First-principles data

When a neutral tantalum-on-selenium antisite defect (Ta_Se) in Mo1 S2 Se2 Ta1 [P-6m2, no. 187] (-3% biaxial epitaxial strain on (0001) (ordered-phase indexing), 24-atom simulation cell) is calculated with PBE+D3(BJ), the mean outward displacement of first-shell atoms from the defect site is -0.027 Å and the max. displacement of host atoms is 0.160 Å.